Computed values

| Compound | Symmetry | Case | Functional | Result |
|---|---|---|---|---|
| δ-WN | P-6m2 | (11-20) surface, 8.6 Å film | DFT-PBEsol | electronic DOS in a window of about ±0.2 eV centered on the Fermi energy 0.547 states/eV per atom |
| Al4 Co1 Ni2 Pt1 | P4mm | - | SCAN | net magnetization 0.09 μB/atom |
| Co1 Fe8 Ni7 | P2/m | copper substitutional on nickel (site 4 of 5), x_Cu = 14.3% | DFT-r2SCAN | electronic DOS in a window of about ±0.4 eV centered on the Fermi energy 0.604 states/eV per atom; spin polarisation near the Fermi level -55.07 %; net magnetic moment of the simulation cell (spin only) 27.96 μB; max. atomic spin moment m$_s$ 2.888 μB |
| ordered W$_{0.75}$Mo$_{0.25}$S$_2$ | P-6m2 | chlorine substitutional on sulfur (site 2 of 4), sublattice concentration 1/24 | r²SCAN+D3(BJ) | lattice parameter along the a axis 3.168 angstrom; lattice parameter c 24.75 angstrom; ⟨d$_{NN}$⟩ (dopant site, 3-fold coordination) 2.514 angstrom; relative change in mean atomic volume -0.115 % |